First-principles data

Compound	Symmetry	Theory	Result
monoclinic NaBC5	Pm	r²SCAN	calculated density 2.00 g/cm^3; energy above the convex hull of competing phases 26 meV atom⁻¹; E_coh per atom 6.57 eV atom⁻¹
tetragonal SrCaSeS	P4mm	r²SCAN	calculated density 3.67 g/cm^3; energy above the convex hull of competing phases 52 meV atom⁻¹
triclinic CsGdCl4	P-1	r²SCAN	calculated density 3.80 g/cm^3; energy above the convex hull of competing phases 18 meV atom⁻¹; E_coh per atom 4.19 eV atom⁻¹
Co2NiAl	F-43m	r²SCAN	calculated density 7.49 g/cm^3; energy above the convex hull of competing phases 105 meV atom⁻¹; E_coh per atom 4.66 eV atom⁻¹; DOS at the Fermi level 1.24 per eV per atom